Simulation summary

The (21-31) surface plane of LiMgPO4 (lithium magnesium orthophosphate) (No. 146) was studied in r²SCAN, where its surface formation energy equals 0.95 J/m².

Within r²SCAN, the (0001) surface of Cr2B9P13 (P3m1) (another cut) is found to have a surface formation energy of 1.79 J/m².

Within r²SCAN, a (100)-oriented Na7EuBe8SiO4(AsO4)7 surface (No. 1) (remark: may be polar) is found to have a surface formation energy of 0.72 J/m².

Within r2SCAN+U, the (102) surface of Ni2ThO4 (P4/nmm) is found to have a surface formation energy of 1.07 J/m².